r²SCAN+rVV10 gives the reaction Si-N + HF → Si-F + H-N of one molecule with one Si-N bond in SiN:H (amorphous, H content 20 at.%, model Si44N62H26) (at one 1.78 Å bond picked for a low transition state, with the attacked Si bonded to 4 N, and the leaving N to 1 H and 2 Si at angles of 112° and 133° to the bond, in the product) (remark: the glass is a bond-switching model; the attacked bond doesn't fully break) a distance between the attacked Si and the leaving N of 2.03 Å, a distance between the attacked Si and the F of the molecule of 1.72 Å, a F–H distance (F from the molecule, H the transferred atom) of 1.99 Å and a N···H distance (leaving atom to transferred atom) of 1.03 Å.
r²SCAN+rVV10 predicts that the reaction Si-N + HBr → Si-Br + H-N of one molecule with one Si-N bond in amorphous SiCN:H with a hydrogen content of 39 at.% (simulation cell Si36N22C28H54) (at one 1.77 Å bond picked as typical, with the attacked Si bonded to 3 N and 1 C, and the leaving N to 3 Si at angles of 118° and 122° to the bond, with the molecule beside it, before it reacts) (remark: the glass is a bond-switching model; the molecule is no longer intact at the start) has a distance between the attacked Si and the leaving N of 1.94 Å, a distance between the attacked Si and the Br of the molecule of 3.90 Å, a Br–H distance (Br from the molecule, H the transferred atom) of 2.51 Å and a N···H distance (leaving atom to transferred atom) of 1.05 Å.
r²SCAN+rVV10 gives the reaction Si-N + NH3 → Si-NH2 + H-N of one molecule with one Si-N bond in amorphous Si28B24N54C8H10 cell representing SiBCN with 8 at.% H (at one 1.84 Å bond picked for a low transition state and for a low product, with the attacked Si bonded to 4 N, and the leaving N to 3 Si at angles of 108° and 129° to the bond, with the molecule beside it, before it reacts) (remark: the glass is a bond-switching model) a distance between the attacked Si and the leaving N of 1.90 Å, a distance between the attacked Si and the N of the molecule of 2.05 Å, a N–H distance (N from the molecule, H the transferred atom) of 1.03 Å and a N···H distance (leaving atom to transferred atom) of 2.95 Å.
r²SCAN+rVV10 gives the reaction Si-N + H2 → Si-H + H-N of one molecule with one Si-N bond in a-Si2N2O (at one 1.75 Å bond picked as typical, with the attacked Si bonded to 1 O and 3 N, and the leaving N to 3 Si at angles of 119° and 132° to the bond, with the molecule beside it, before it reacts) (remark: a learned potential made the glass) a distance between the attacked Si and the leaving N of 1.75 Å, an internuclear distance r between the target silicon and the molecule's hydrogen atom that attacks it of 3.35 Å, a distance between the attacking H of the molecule and the transferred H of 0.74 Å and a N···H distance (leaving atom to transferred atom) of 3.64 Å.
r²SCAN+rVV10 gives the reaction Si-N + H2O → Si-OH + H-N of one molecule with one Si-N bond in a-Si4O5N2 (at one 1.84 Å bond picked for a low transition state and for a low product, with the attacked Si bonded to 3 O and 1 N, and the leaving N to 3 Si at angles of 110° and 142° to the bond, in the product) (remark: a learned potential made the glass) a distance between the attacked Si and the leaving N of 3.58 Å, a distance between the attacked Si and the O of the molecule of 1.63 Å, an O–H distance (O from the molecule, H the transferred atom) of 1.63 Å and a N···H distance (leaving atom to transferred atom) of 1.03 Å.
r²SCAN+rVV10 predicts that the reaction Si-N + H2O → Si-OH + H-N of one molecule with one Si-N bond in silicon-rich hydrogenated amorphous silicon nitride (SiN:H) with 13% H (modelled as Si52N56H16) (at one 1.78 Å bond picked for a low transition state, with the attacked Si bonded to 3 N and 1 Si, and the leaving N to 3 Si at angles of 103° and 113° to the bond, in the product) (remark: the glass is a bond-switching model) has a distance between the attacked Si and the leaving N of 2.53 Å, a distance between the attacked Si and the O of the molecule of 1.66 Å, an O–H distance (O from the molecule, H the transferred atom) of 2.15 Å and a N···H distance (leaving atom to transferred atom) of 1.02 Å.
r²SCAN+rVV10 gives the reaction Si-N + HF → Si-F + H-N of one molecule with one Si-N bond in a-Hf2Si2O5N2 (at one 1.7 Å bond picked as typical, with the attacked Si bonded to 2 O and 2 N, and the leaving N to 3 Si at angles of 122° and 123° to the bond, in the product) (remark: a learned potential made the glass; the attacked bond doesn't fully break) a distance between the attacked Si and the leaving N of 1.84 Å, a distance between the attacked Si and the F of the molecule of 1.69 Å, a F–H distance (F from the molecule, H the transferred atom) of 3.40 Å and a N···H distance (leaving atom to transferred atom) of 1.03 Å.